Relaxed structures from a DFT study of the aqueous cleavage of the Si-O bond of SiF2-O in the ring SiF2O(SiH2O)3 (a cluster model of SiO2) by H3PO4; 3 further explicit waters

They can include metastable forms and fragments. Learned potentials proposed many of the starting structures.

The reactants' complex (2 F, 15 H, 11 O, 1 P and 4 Si atoms, singlet), relaxed in B3LYP-D4 in a continuum of water:
33
pbc="F F F"
F -0.814 -0.639 -2.668
Si -1.997 0.071 -1.853
F -3.08 0.32 -3.011
O -2.695 -0.93 -0.821
Si -2.694 -1.579 0.698
O -2.499 -0.415 1.827
Si -1.561 0.787 2.428
O -1.351 1.987 1.332
Si -0.866 2.436 -0.159
O -1.599 1.526 -1.328
O -0.102 -0.365 0.097
P 1.208 -1.063 0.107
O 2.185 -0.549 -1.026
O 1.143 -2.608 -0.113
O 1.97 -0.973 1.477
O -0.356 -3.446 -2.056
O 3.203 1.878 -0.641
O 2.594 1.476 2.05
H -4.048 -2.134 0.885
H -1.674 -2.632 0.81
H -2.323 1.381 3.546
H -0.268 0.267 2.902
H 0.593 2.373 -0.306
H -1.359 3.81 -0.372
H 0.105 -4.081 -2.626
H 2.528 0.387 -0.923
H 0.553 -2.934 -0.874
H 2.816 1.782 1.141
H -0.519 -2.67 -2.619
H 2.758 2.605 -1.106
H 4.141 1.95 -0.883
H 1.823 2.001 2.317
H 2.186 -0.02 1.767

The products' complex (2 F, 15 H, 11 O, 1 P and 4 Si atoms, singlet), relaxed in B3LYP-D4 in a continuum of water:
33
pbc="F F F"
F -0.755 2.988 0.292
Si -0.715 1.604 1.066
F -1.076 1.953 2.576
O -1.788 0.587 0.496
Si -2.537 -0.488 -0.509
O -1.952 -0.28 -2.02
Si -1.414 0.862 -3.075
O -0.015 1.485 -2.501
Si 1.613 1.623 -2.684
O 2.373 0.239 -2.22
O 0.934 -1.427 0.877
P 1.795 -0.166 1.214
O 0.809 1.078 1.004
O 2.992 0.018 0.36
O 2.123 -0.214 2.72
O 0.218 -0.382 4.34
O -0.99 -2.241 2.828
O 0.91 -2.052 -1.583
H -3.978 -0.187 -0.47
H -2.219 -1.852 -0.061
H -1.188 0.196 -4.372
H -2.408 1.95 -3.159
H 2.055 2.753 -1.843
H 1.908 1.82 -4.117
H -0.447 -2.043 2.037
H 2.69 0.177 -1.276
H 1.383 -1.294 -1.997
H -0.287 0.447 4.356
H 1.328 -0.258 3.412
H -1.908 -2.101 2.551
H -0.361 -1.042 3.869
H 0.027 -2.06 -1.985
H 0.879 -1.693 -0.126

An intermediate (2 F, 15 H, 11 O, 1 P and 4 Si atoms, singlet), relaxed in B3LYP-D4 in a continuum of water:
33
pbc="F F F"
F 0.996 -1.329 -2.349
Si 0.835 -1.17 -0.646
F 2.258 -1.937 -0.451
O -0.585 -2.04 -0.683
Si -1.577 -2.532 -1.903
O -2.046 -1.256 -2.817
Si -1.571 0.005 -3.749
O -0.768 1.111 -2.844
Si 0.632 1.486 -2.082
O 0.861 0.494 -0.78
O -1.156 -2.422 2.1
P -0.459 -1.001 2.106
O -1.569 -0.031 1.583
O -0.003 -0.695 3.501
O 0.727 -1.028 1.125
O 1.666 1.986 1.424
O 1.977 0.802 3.647
O -1.042 2.481 1.671
H -2.781 -3.087 -1.258
H -0.904 -3.536 -2.751
H -0.697 -0.478 -4.838
H -2.789 0.655 -4.265
H 1.763 1.385 -3.025
H 0.5 2.849 -1.538
H -1.262 -2.756 1.186
H 1.477 1.379 0.668
H 1.154 0.133 3.636
H -1.293 2.872 2.522
H 2.339 2.614 1.118
H 2.797 0.277 3.676
H 1.943 1.294 2.736
H -0.058 2.502 1.649
H -1.366 0.974 1.633

An intermediate (2 F, 15 H, 11 O, 1 P and 4 Si atoms, singlet), relaxed in B3LYP-D4 in a continuum of water:
33
pbc="F F F"
F -0.558 -0.7 -2.645
Si -1.626 -0.062 -1.579
F -2.731 0.156 -2.813
O -2.603 -1.078 -0.737
Si -2.721 -1.634 0.802
O -2.61 -0.395 1.868
Si -1.739 0.812 2.547
O -1.42 1.989 1.459
Si -0.973 2.504 -0.027
O -1.579 1.533 -1.201
O -0.279 -0.344 -0.254
P 1.071 -1.015 -0.076
O 2.123 -0.463 -1.089
O 1.028 -2.547 -0.269
O 1.569 -0.836 1.378
O -0.086 -3.504 -2.349
O 3.053 1.944 -0.695
O 2.377 1.494 1.968
H -4.066 -2.223 0.941
H -1.67 -2.631 1.085
H -2.57 1.408 3.611
H -0.477 0.274 3.087
H 0.496 2.566 -0.11
H -1.57 3.838 -0.234
H 0.527 -4.025 -2.893
H 2.444 0.491 -0.972
H 0.588 -2.939 -1.116
H 3.153 1.484 2.55
H -0.298 -2.717 -2.882
H 3.979 2.043 -0.97
H 2.569 2.663 -1.135
H 2.705 1.805 1.092
H 1.894 0.11 1.658

An intermediate (2 F, 15 H, 11 O, 1 P and 4 Si atoms, singlet), relaxed in B3LYP-D4 in a continuum of water:
33
pbc="F F F"
F 3.186 0.9 0.075
Si 1.61 0.651 -0.163
F 1.661 1.377 -1.682
O 0.513 1.694 0.436
Si -0.841 2.586 0.196
O -2.063 1.81 0.967
Si -2.322 0.708 2.158
O -0.884 0.112 2.682
Si 0.718 0.283 2.92
O 1.58 -0.181 1.549
O 1.238 -0.819 -0.826
P 0.182 -1.978 -0.905
O 0.019 -2.236 -2.447
O -1.161 -1.41 -0.345
O 0.617 -3.195 -0.182
O -0.115 0.184 -3.542
O -2.438 0.023 -2.045
O 2.526 -2.492 1.612
H -1.172 2.677 -1.237
H -0.628 3.909 0.809
H -3.131 -0.402 1.629
H -2.992 1.386 3.285
H 1.059 1.679 3.234
H 1.143 -0.669 3.959
H 2.045 -1.132 1.592
H -2.805 0.863 -1.732
H -1.696 -0.802 -0.975
H 0.561 0.706 -3.067
H 0.002 0.374 -4.486
H 1.917 -2.915 0.954
H -1.715 0.258 -2.67
H 3.418 -2.56 1.235
H -0.028 -1.389 -2.987

A reactant or product on its own (2 F, 9 H, 8 O, 1 P and 4 Si atoms, singlet), relaxed in B3LYP-D4 in a continuum of water:
24
pbc="F F F"
O 1.364 3.38 0.457
P 1.222 1.919 0.512
O 2.373 1.239 1.311
O 1.061 1.194 -0.885
O -0.107 1.413 1.22
Si -1.717 1.364 1.015
F -2.34 2.689 1.629
F -2.262 0.178 1.913
O -2.159 1.215 -0.498
Si -2.022 0.7 -2.066
O -1.276 -0.745 -2.089
Si -0.175 -1.817 -1.533
O -0.122 -1.715 0.103
Si 0.623 -2.084 1.51
O 2.119 -1.35 1.575
H 2.316 0.237 1.421
H 1.691 1.463 -1.577
H -3.391 0.535 -2.581
H -1.251 1.705 -2.816
H 1.153 -1.52 -2.102
H -0.642 -3.164 -1.915
H -0.147 -1.5 2.616
H 0.808 -3.544 1.613
H 2.881 -1.795 1.168
